First-principles data

At the PBEsol level, interstitial N at the coincidence interface of B20 CoSi(001) with TiN(001) (interfacial solute density of one atom per 0.77 nm², 4:9 surface cells in coincidence at 0°, TiN side strained by -2.4% and -2.4%) (remark: not checked against measurements; an idealized interface, with no sites tried inside the TiN; the interface was relaxed in a higher electronic state) shows a segregation energy from an interstitial site in bulk CoSi (negative if bound) (most stable site) of -3.12 eV.
At the r2SCAN level, interstitial H at the coincidence interface of B20 CoSi(001) with Ti(0001) (interfacial solute density of one atom per 1.15 nm², 6:15 surface cells in coincidence at 0°, titanium layer strained by 3.4% and -0.5%) (remark: not checked against measurements; an idealized interface, with no sites tried inside the Ti; the partner has distorted; the host has moments that may be an artifact; the interface was relaxed in a higher electronic state) shows a segregation energy from an interstitial site in bulk CoSi (negative if bound) (most stable site) of -1.66 eV.
At the r2SCAN level, interstitial O at the coincidence interface of B20 CoSi(001) with Ru(0001) (interfacial solute density of one atom per 0.96 nm², 5:15 surface cells in coincidence at 11.6°, ruthenium layer strained by 2.5% and -1.4%) (remark: not checked against measurements; an idealized interface, with no sites tried inside the Ru; may not be fully relaxed; the host has moments that may be an artifact; the interface was relaxed in a higher electronic state) shows a segregation energy from an interstitial site in bulk CoSi (negative if bound) (most stable site) of -1.85 eV.
At the PBEsol level, interstitial F at the coincidence interface of B20 CoSi(001) with O-terminated α-quartz SiO2(0001) (interfacial solute density of one atom per 1.54 nm², 8:7 surface cells in coincidence at 0°, SiO2 side strained by 2.9% and 1.8%) (remark: not checked against measurements; an idealized interface, with no sites tried inside the SiO2; the partner has distorted; the host has moments that may be an artifact; the interface was relaxed in a higher electronic state) shows a segregation energy from an interstitial site in bulk CoSi (negative if bound) (most stable site) of -6.04 eV.